Relaxed structures from a DFT study of these cases:
- an inhibitor layer of bis(dimethylamino)dimethylsilane (bound by SiMe2(NMe2)2 + H* → SiC4H12N* + C2H7N) on amorphous MoO3 with 4.1 OH per nm² (a model of molybdenum's native oxide)
- a full inhibitor layer of bis(dimethylamino)dimethylsilane (bound by SiMe2(NMe2)2 + H* → SiC4H12N* + C2H7N) on amorphous MoO3 with 4.1 OH per nm² (a model of molybdenum's native oxide)

They can include metastable forms and reference structures, such as a clean host or a free molecule. Learned potentials proposed many of the starting structures, and made any amorphous part.

A slab (C4H17Mo24NO75Si), relaxed in r2SCAN+rVV10 with the first 43 atoms held:
122
Lattice="13 0 0 -6.5 11.2583 0 0 0 30" pbc="T T F"
O -2.151 4.494 6
O -0.95 9.185 7.229
O 8.567 1.091 7.396
Mo -2.117 4.834 7.626
O -1.539 6.527 7.747
O 6.435 5.624 7.984
O 9.152 5.327 8.115
O -0.499 4.087 8.322
O 10.257 3.019 8.43
O 5.813 8.746 8.506
O 2.169 2.164 8.592
O 3.189 4.625 8.637
Mo -1.074 8.255 8.609
O 0.763 7.199 8.722
Mo 8.963 1.84 8.828
O 2.924 8.847 8.979
O 7.749 3.328 9.081
Mo 7.602 5.463 9.164
O -2.623 8.65 9.317
O 4.824 2.537 9.488
Mo 2.947 3.269 9.6
O 0.022 9.267 9.84
O 9.829 0.616 9.915
O -0.38 1.605 9.937
O 7.693 7.056 9.885
Mo 1.635 8.255 9.87
Mo -0.291 3.282 9.985
O -5.095 9.765 10.029
O 7.378 1.193 10.089
Mo 6.277 8.704 10.109
O -2.503 11.09 10.23
Mo 6.331 2.698 10.397
O 1.331 3.843 10.587
O 6.424 4.612 10.554
O -1.199 6.78 10.633
O 5.244 7.024 10.683
O 5.21 9.742 10.908
Mo -3.538 9.984 10.949
O 9.081 5.018 10.977
O -1.529 3.874 11.064
O 2.178 7.141 11.236
O 3.85 4.557 11.278
O 2.118 9.838 11.312
O 3.048 2.052 11.448
Mo 9.023 0.252 11.622
O 9.072 2.452 11.713
Mo 4.911 5.756 11.889
O -2.723 8.58 11.966
O 5.972 2.437 12.053
Mo 9.669 4.043 12.282
Mo -1.51 7.235 12.258
O 7.135 8.282 12.381
O -4.081 10.898 12.352
O 10.324 0.2 12.663
O 7.536 0.506 12.849
O 0.162 7.735 12.773
O -2.137 5.749 12.933
O 0.856 2.048 12.994
Mo 2.76 1.701 13.129
O 6.091 5.067 13.091
O 3.917 6.674 13.075
Mo 1.957 7.075 13.208
O 11.105 3.111 13.501
O 4.561 0.75 13.613
O 8.61 4.41 13.618
O 3.317 3.099 13.875
O 1.488 5.593 13.851
Mo 6.29 1.17 13.99
Mo 7.094 8.369 14.117
Mo -0.501 2.295 14.232
O -1.887 8.051 14.404
O 2.211 8.209 14.473
O 6.6 2.844 14.625
O 5.722 9.32 14.676
O 7.019 6.708 14.796
O -4.424 9.049 14.787
O 2.137 0.768 14.894
O 11.991 0.773 14.919
Mo 6.732 4.757 14.921
H -2.265 10.757 14.949
H 2.911 9.525 14.979
O 6.574 0.226 15.347
O 3.361 10.349 15.328
O 0.091 3.281 15.491
H -0.823 4.681 15.775
O 5.311 4.869 15.781
O -2.505 10.392 15.822
O -1.52 5.354 15.958
Mo -2.594 8.303 15.952
O 8 4.67 16.216
O -3.551 6.872 16.274
Mo 4.903 10.462 16.293
Mo -4.362 11.09 16.425
H 1.728 5.626 16.478
O 10.2 3.046 16.6
Mo 9.903 4.732 16.744
O -6.1 10.691 16.651
H 2.297 7.254 16.89
H 1.43 9.447 16.98
H 10.692 1.478 17.124
O -1.212 8.154 17.076
C 1.96 6.306 17.306
O 4.832 9.119 17.289
O 10.917 0.56 17.425
O -3.857 9.318 17.382
O 2.493 0.95 17.616
H -4.597 8.807 17.729
H 2.789 5.869 17.874
H 0.135 4.5 18.003
C 1.079 9.419 18.013
N 0.805 6.496 18.172
H 0.532 10.348 18.186
Si -0.026 7.967 18.31
O 9.963 5.058 18.394
H 1.95 9.401 18.672
C 0.359 5.25 18.77
H 1.146 4.835 19.411
H -0.536 5.398 19.372
H -1.822 7.259 19.851
C -1.053 8.033 19.85
H -1.558 9 19.909
H -0.441 7.912 20.746

A slab (C12H39Mo24N3O75Si3), relaxed in r2SCAN+rVV10 with the first 43 atoms held:
156
Lattice="13 0 0 -6.5 11.2583 0 0 0 30" pbc="T T F"
O -2.151 4.494 6
O -0.95 9.185 7.229
O 8.567 1.091 7.396
Mo -2.117 4.834 7.626
O -1.539 6.527 7.747
O 6.435 5.624 7.984
O 9.152 5.327 8.115
O -0.499 4.087 8.322
O 10.257 3.019 8.43
O 5.813 8.746 8.506
O 2.169 2.164 8.592
O 3.189 4.625 8.637
Mo -1.074 8.255 8.609
O 0.763 7.199 8.722
Mo 8.963 1.84 8.828
O 2.924 8.847 8.979
O 7.749 3.328 9.081
Mo 7.602 5.463 9.164
O -2.623 8.65 9.317
O 4.824 2.537 9.488
Mo 2.947 3.269 9.6
O 0.022 9.267 9.84
O 9.829 0.616 9.915
O -0.38 1.605 9.937
O 7.693 7.056 9.885
Mo 1.635 8.255 9.87
Mo -0.291 3.282 9.985
O -5.095 9.765 10.029
O 7.378 1.193 10.089
Mo 6.277 8.704 10.109
O -2.503 11.09 10.23
Mo 6.331 2.698 10.397
O 1.331 3.843 10.587
O 6.424 4.612 10.554
O -1.199 6.78 10.633
O 5.244 7.024 10.683
O 5.21 9.742 10.908
Mo -3.538 9.984 10.949
O 9.081 5.018 10.977
O -1.529 3.874 11.064
O 2.178 7.141 11.236
O 3.85 4.557 11.278
O 2.118 9.838 11.312
O 3.032 2.058 11.462
Mo 9.033 0.252 11.621
O 9.08 2.442 11.696
Mo 4.903 5.763 11.888
O -2.722 8.581 11.959
O 5.982 2.446 12.06
Mo 9.655 4.036 12.289
Mo -1.518 7.225 12.256
O 7.195 8.296 12.354
O -4.082 10.905 12.355
O 10.323 0.191 12.675
O 7.541 0.518 12.839
O 0.158 7.708 12.771
O -2.156 5.744 12.938
Mo 2.741 1.701 13.142
O 0.869 2.099 13.082
O 6.097 5.09 13.075
O 3.919 6.686 13.079
Mo 1.962 7.088 13.21
O 11.067 3.11 13.526
O 4.584 0.719 13.593
O 8.553 4.375 13.592
O 3.376 3.061 13.902
O 1.521 5.621 13.904
Mo 6.289 1.17 13.973
Mo 7.143 8.383 14.089
Mo -0.539 2.313 14.298
O -1.877 8.042 14.364
O 2.205 8.263 14.439
O 5.758 9.339 14.614
O 6.55 2.851 14.667
O 7.054 6.736 14.756
O -4.373 9.049 14.804
O 2.186 0.749 14.927
O 11.982 0.756 14.943
Mo 6.721 4.745 14.9
H -2.234 10.749 14.916
H 2.874 9.537 14.992
O 6.6 0.222 15.325
O 3.34 10.335 15.389
O -0.022 3.26 15.595
O 5.28 4.984 15.705
O -2.442 10.384 15.799
Mo -2.567 8.307 15.918
O 7.951 4.769 16.23
O -3.456 6.834 16.272
Mo 4.934 10.4 16.263
Mo -4.323 11.029 16.429
H 2.34 6.358 16.603
O -6.056 10.645 16.642
H 5.449 1.788 17.045
H 3.697 3.413 16.983
O -1.15 8.182 17.014
H 2.45 8.048 17.105
O 4.916 8.989 17.177
H 1.201 10.012 17.18
O -3.761 9.288 17.37
O 11.04 0.408 17.509
C 2.299 7.033 17.466
H 0.702 4.903 17.603
O 2.516 0.856 17.667
H -4.392 8.697 17.84
Mo 8.662 5.671 17.853
C 3.855 3.661 18.04
C 5.612 1.987 18.11
H 3.138 6.791 18.127
H 3.668 4.725 18.157
N 1.035 6.91 18.17
C 0.816 9.823 18.183
H 6.675 1.838 18.311
Si -0.056 8.196 18.321
H -0.767 2.999 18.41
N 5.213 3.341 18.437
O -2.768 5.34 18.399
H 0.125 10.635 18.42
C 0.697 5.535 18.5
O 8.104 7.173 18.471
H 0.538 1.831 18.586
H 3.112 3.102 18.621
H 5.035 1.236 18.669
O 7.657 4.492 18.864
H -0.295 5.475 18.945
H 5.269 6.485 18.883
H 1.652 9.861 18.887
C -0.394 2.182 19.033
Si 11.308 0.871 19.124
H 9.433 2.443 19.173
H 1.421 5.117 19.21
H 6.702 9.342 19.346
H 8.849 0.809 19.479
Si 6.138 4.259 19.537
H -5.659 10.984 19.571
C 9.66 1.508 19.691
C 5.38 5.928 19.817
H -1.716 7.119 19.802
C -1.15 8.051 19.808
H -1.869 8.874 19.81
H -0.173 2.581 20.025
H 4.287 8.909 19.955
C 6.651 10.242 19.974
N 5.299 10.774 20.038
H 4.399 5.855 20.292
H 6.026 6.521 20.47
C 4.356 9.81 20.579
H -0.569 8.1 20.731
H 3.361 10.248 20.663
H 9.668 1.716 20.763
H 6.938 2.371 20.91
H 6.997 9.968 20.978
C 6.499 3.35 21.118
H 4.669 9.498 21.582
H 5.583 3.191 21.692
H 7.203 3.902 21.744

A slab (H6Mo24O75), relaxed in r2SCAN+rVV10 with the first 43 atoms held:
105
Lattice="13 0 0 -6.5 11.2583 0 0 0 30" pbc="T T F"
O -2.151 4.494 6
O -0.95 9.185 7.229
O 8.567 1.091 7.396
Mo -2.117 4.834 7.626
O -1.539 6.527 7.747
O 6.435 5.624 7.984
O 9.152 5.327 8.115
O -0.499 4.087 8.322
O 10.257 3.019 8.43
O 5.813 8.746 8.506
O 2.169 2.164 8.592
O 3.189 4.625 8.637
Mo -1.074 8.255 8.609
O 0.763 7.199 8.722
Mo 8.963 1.84 8.828
O 2.924 8.847 8.979
O 7.749 3.328 9.081
Mo 7.602 5.463 9.164
O -2.623 8.65 9.317
O 4.824 2.537 9.488
Mo 2.947 3.269 9.6
O 0.022 9.267 9.84
O 9.829 0.616 9.915
O -0.38 1.605 9.937
O 7.693 7.056 9.885
Mo 1.635 8.255 9.87
Mo -0.291 3.282 9.985
O -5.095 9.765 10.029
O 7.378 1.193 10.089
Mo 6.277 8.704 10.109
O -2.503 11.09 10.23
Mo 6.331 2.698 10.397
O 1.331 3.843 10.587
O 6.424 4.612 10.554
O -1.199 6.78 10.633
O 5.244 7.024 10.683
O 5.21 9.742 10.908
Mo -3.538 9.984 10.949
O 9.081 5.018 10.977
O -1.529 3.874 11.064
O 2.178 7.141 11.236
O 3.85 4.557 11.278
O 2.118 9.838 11.312
O 3.039 2.05 11.443
Mo 9.026 0.25 11.621
O 9.076 2.451 11.704
Mo 4.908 5.76 11.887
O -2.712 8.59 11.975
O 5.971 2.443 12.055
Mo 9.672 4.039 12.279
Mo -1.51 7.232 12.259
O -4.088 10.901 12.346
O 7.117 8.268 12.359
O 10.325 0.197 12.664
O 7.535 0.507 12.842
O 0.158 7.735 12.772
O -2.143 5.748 12.936
O 0.852 2.053 13.007
Mo 2.749 1.696 13.126
O 6.116 5.122 13.102
O 3.914 6.669 13.073
Mo 1.947 7.056 13.214
O 11.095 3.105 13.5
O 4.565 0.719 13.596
O 8.603 4.395 13.612
O 1.477 5.563 13.83
O 3.342 3.081 13.869
Mo 6.282 1.158 13.98
Mo 7.068 8.377 14.094
Mo -0.519 2.277 14.24
O -1.886 8.01 14.439
O 2.196 8.164 14.496
O 6.57 2.845 14.623
O -4.503 9.136 14.745
O 5.664 9.275 14.65
O 7.157 6.713 14.848
O 11.97 0.747 14.911
O 2.153 0.758 14.88
Mo 6.748 4.734 14.905
H -2.252 10.715 14.908
H 2.847 9.492 15.057
O 6.577 0.221 15.336
O 3.312 10.325 15.36
O 0.064 3.252 15.506
O 5.335 4.922 15.76
O -2.468 10.373 15.799
H -0.813 4.689 15.883
H 8.51 6.859 15.925
Mo -2.462 8.364 16.025
O -1.553 5.314 16.063
O 8.02 4.625 16.212
Mo 4.873 10.434 16.289
O -3.617 6.832 16.377
Mo -4.38 11.067 16.405
O 10.205 2.929 16.614
O -6.107 10.677 16.622
Mo 9.897 4.606 16.812
O -1.178 8.1 17.047
H 10.684 1.432 17.163
O 4.864 9.079 17.264
O -3.822 9.322 17.365
O 10.93 0.51 17.451
O 2.471 0.922 17.597
H -4.495 8.818 17.836
O 9.906 4.881 18.465

A slab (C16H50Mo24N4O75Si4), relaxed in r2SCAN+rVV10 with the first 43 atoms held:
173
Lattice="13 0 0 -6.5 11.2583 0 0 0 30" pbc="T T F"
O -2.151 4.494 6
O -0.95 9.185 7.229
O 8.567 1.091 7.396
Mo -2.117 4.834 7.626
O -1.539 6.527 7.747
O 6.435 5.624 7.984
O 9.152 5.327 8.115
O -0.499 4.087 8.322
O 10.257 3.019 8.43
O 5.813 8.746 8.506
O 2.169 2.164 8.592
O 3.189 4.625 8.637
Mo -1.074 8.255 8.609
O 0.763 7.199 8.722
Mo 8.963 1.84 8.828
O 2.924 8.847 8.979
O 7.749 3.328 9.081
Mo 7.602 5.463 9.164
O -2.623 8.65 9.317
O 4.824 2.537 9.488
Mo 2.947 3.269 9.6
O 0.022 9.267 9.84
O 9.829 0.616 9.915
O -0.38 1.605 9.937
O 7.693 7.056 9.885
Mo 1.635 8.255 9.87
Mo -0.291 3.282 9.985
O -5.095 9.765 10.029
O 7.378 1.193 10.089
Mo 6.277 8.704 10.109
O -2.503 11.09 10.23
Mo 6.331 2.698 10.397
O 1.331 3.843 10.587
O 6.424 4.612 10.554
O -1.199 6.78 10.633
O 5.244 7.024 10.683
O 5.21 9.742 10.908
Mo -3.538 9.984 10.949
O 9.081 5.018 10.977
O -1.529 3.874 11.064
O 2.178 7.141 11.236
O 3.85 4.557 11.278
O 2.118 9.838 11.312
O 2.999 2.055 11.504
Mo 9.034 0.256 11.623
O 9.063 2.449 11.693
Mo 4.899 5.766 11.884
O -2.682 8.607 11.987
O 5.992 2.46 12.064
Mo 9.651 4.038 12.291
Mo -1.513 7.229 12.258
O 7.317 8.234 12.25
O -4.091 10.889 12.354
O 10.346 0.209 12.651
O 0.155 7.727 12.783
O 7.561 0.531 12.864
O -2.159 5.752 12.942
O 0.825 2.009 13.149
O 6.11 5.104 13.055
O 3.92 6.688 13.079
Mo 2.711 1.673 13.186
Mo 1.962 7.094 13.2
O 11.035 3.085 13.519
O 4.616 0.735 13.564
O 8.552 4.391 13.596
O 1.515 5.621 13.877
Mo 6.295 1.217 13.97
O 3.321 3.037 13.96
Mo 7.222 8.389 13.978
Mo -0.573 2.339 14.351
O 2.219 8.264 14.433
O 5.879 9.467 14.356
O -1.87 7.98 14.494
O 6.531 2.912 14.658
O 7.05 6.769 14.733
O -4.301 9.006 14.71
O 2.255 0.65 14.928
Mo 6.717 4.798 14.885
H 2.969 9.591 14.867
H -2.149 10.657 14.859
O 11.918 0.902 15.206
O 3.468 10.385 15.213
O 6.6 0.315 15.359
O -0.025 3.431 15.519
O 5.269 5.053 15.677
O -2.346 10.329 15.756
Mo -2.538 8.299 16.056
O 7.928 4.773 16.248
Mo 5.023 10.165 16.163
H 1.982 5.565 16.351
O -3.473 6.751 16.399
H 1.395 9.329 16.391
Mo -4.291 10.885 16.428
O 6.931 10.483 16.546
H 9.527 2.313 16.643
H 2.535 7.226 16.633
O 4.903 8.564 16.655
H 4.452 2.794 16.797
H 8.562 0.928 17.124
C 2.207 6.311 17.121
O -1.141 8.097 17.167
O -3.759 9.24 17.239
C 9.146 1.766 17.511
C 1.283 9.425 17.47
H 6.016 1.112 17.647
H -0.668 2.578 17.6
H 0.77 10.372 17.649
O 2.466 0.701 17.699
H 4.234 4.292 17.688
H 0.161 4.666 17.691
H 3.045 5.936 17.719
O 4.536 11.026 17.702
C 4.327 3.216 17.802
Mo 8.775 5.63 17.802
H 2.277 9.465 17.92
N 1.055 6.55 17.975
H 8.478 2.432 18.058
Si 0.27 8.039 18.125
H 3.392 2.817 18.208
O 10.047 4.628 18.218
Si 10.577 1.161 18.53
C 0.49 5.322 18.502
C -0.897 2.198 18.597
C 5.75 1.462 18.652
N 5.458 2.881 18.651
O 7.323 4.986 18.743
H 6.71 9.297 18.719
H -0.037 1.604 18.92
H 4.871 0.889 18.976
O -4.044 7.055 18.975
H 1.235 4.775 19.095
H -0.371 5.529 19.141
H 5.972 7.74 19.089
H 6.576 1.24 19.327
H -1.011 3.054 19.262
H 4.495 5.828 19.447
C 6.555 8.56 19.51
H 1.759 11.2 19.525
Si 6.223 4.056 19.618
H -3.388 9.993 19.566
C -0.377 8.303 19.845
H -0.795 9.309 19.926
N 10.095 0.753 20.129
H -1.17 7.598 20.101
Si 8.215 8.021 20.12
C 4.967 5.265 20.255
H 5.956 9.043 20.285
C 2.443 11.166 20.371
C -3.706 9.488 20.48
H 2.729 10.114 20.526
H 8.101 2.721 20.562
H 0.426 8.202 20.578
H 4.178 4.741 20.8
H 5.438 5.983 20.927
C 7.229 3.251 20.955
H 11.864 1.397 21.06
H -3.064 6.039 21.116
H -2.822 9.215 21.057
H -4.282 10.206 21.074
C 11.013 0.746 21.25
H 8.399 0.239 21.265
H 6.631 2.547 21.538
N 8.089 6.967 21.49
H 4.895 10.994 21.465
H 7.593 4.03 21.628
C 9.308 6.331 21.96
H 10.507 1.102 22.155
H 6.273 7.745 22.202
H 9.072 5.424 22.526
H -3.102 6.985 22.622
C 7.171 7.25 22.574
H 6.86 6.32 23.067
H 7.618 7.896 23.346

A slab (C8H28Mo24N2O75Si2), relaxed in r2SCAN+rVV10 with the first 43 atoms held:
139
Lattice="13 0 0 -6.5 11.2583 0 0 0 30" pbc="T T F"
O -2.151 4.494 6
O -0.95 9.185 7.229
O 8.567 1.091 7.396
Mo -2.117 4.834 7.626
O -1.539 6.527 7.747
O 6.435 5.624 7.984
O 9.152 5.327 8.115
O -0.499 4.087 8.322
O 10.257 3.019 8.43
O 5.813 8.746 8.506
O 2.169 2.164 8.592
O 3.189 4.625 8.637
Mo -1.074 8.255 8.609
O 0.763 7.199 8.722
Mo 8.963 1.84 8.828
O 2.924 8.847 8.979
O 7.749 3.328 9.081
Mo 7.602 5.463 9.164
O -2.623 8.65 9.317
O 4.824 2.537 9.488
Mo 2.947 3.269 9.6
O 0.022 9.267 9.84
O 9.829 0.616 9.915
O -0.38 1.605 9.937
O 7.693 7.056 9.885
Mo 1.635 8.255 9.87
Mo -0.291 3.282 9.985
O -5.095 9.765 10.029
O 7.378 1.193 10.089
Mo 6.277 8.704 10.109
O -2.503 11.09 10.23
Mo 6.331 2.698 10.397
O 1.331 3.843 10.587
O 6.424 4.612 10.554
O -1.199 6.78 10.633
O 5.244 7.024 10.683
O 5.21 9.742 10.908
Mo -3.538 9.984 10.949
O 9.081 5.018 10.977
O -1.529 3.874 11.064
O 2.178 7.141 11.236
O 3.85 4.557 11.278
O 2.118 9.838 11.312
O 3.034 2.057 11.46
Mo 9.026 0.254 11.619
O 9.067 2.448 11.704
Mo 4.897 5.766 11.885
O -2.722 8.581 11.963
O 5.979 2.445 12.059
Mo 9.653 4.039 12.294
Mo -1.516 7.23 12.258
O 7.214 8.272 12.343
O -4.083 10.906 12.351
O 10.322 0.201 12.664
O 7.535 0.504 12.845
O 0.165 7.722 12.758
O -2.154 5.75 12.939
Mo 2.746 1.703 13.143
O 0.879 2.116 13.089
O 6.102 5.086 13.067
O 3.917 6.68 13.078
Mo 1.95 7.084 13.207
O 11.062 3.109 13.519
O 4.588 0.714 13.59
O 8.56 4.391 13.605
O 3.389 3.063 13.894
O 1.506 5.607 13.877
Mo 6.289 1.17 13.976
Mo 7.176 8.36 14.08
Mo -0.537 2.323 14.297
O -1.827 8.056 14.373
O 2.207 8.239 14.453
O 6.574 2.862 14.641
O 5.799 9.325 14.597
O 7.07 6.707 14.762
O -4.343 9.026 14.775
O 2.196 0.734 14.916
O 12.001 0.76 14.932
Mo 6.703 4.75 14.877
H -2.21 10.742 14.935
H 2.92 9.527 14.955
O 6.593 0.25 15.347
O 3.391 10.335 15.321
O -0.043 3.27 15.602
O 5.252 4.944 15.67
O -2.427 10.377 15.815
Mo -2.492 8.288 15.948
Mo 4.961 10.379 16.243
O 7.907 4.739 16.278
O -3.364 6.823 16.275
H 2.146 6.053 16.431
Mo -4.303 11.019 16.421
O -6.04 10.622 16.633
H 1.442 9.762 16.877
H 2.638 7.662 16.991
O -1.061 8.177 17.035
O 4.899 8.961 17.138
C 2.313 6.677 17.317
O -3.771 9.247 17.35
O 11.047 0.375 17.495
O 2.533 0.855 17.65
H 0.323 4.851 17.701
H -4.469 8.656 17.702
Mo 8.531 5.617 17.864
H 3.129 6.226 17.894
C 1.148 9.679 17.924
N 1.114 6.765 18.139
O 7.767 7.105 18.216
Si 0.147 8.157 18.242
H 0.565 10.572 18.159
H -0.823 2.941 18.374
O -2.649 5.537 18.407
H 2.055 9.677 18.533
H 0.506 1.837 18.648
C 0.65 5.454 18.556
C -0.456 2.161 19.047
O 7.917 4.531 19
Si 11.289 0.802 19.122
H 9.314 2.262 19.128
H -2.469 4.882 19.092
H 1.46 4.912 19.057
H -0.18 5.547 19.256
H 6.778 9.333 19.334
H -5.639 10.997 19.543
H 8.85 0.63 19.557
C 9.626 1.383 19.697
C -0.835 8.214 19.815
H -1.412 9.141 19.846
H -1.544 7.387 19.878
H -0.285 2.598 20.034
H 4.407 8.806 19.966
C 6.699 10.235 19.954
N 5.328 10.716 20.018
C 4.426 9.721 20.573
H 3.41 10.112 20.638
H -0.184 8.185 20.691
H 9.647 1.658 20.754
H 7.058 9.982 20.959
H 4.743 9.446 21.585
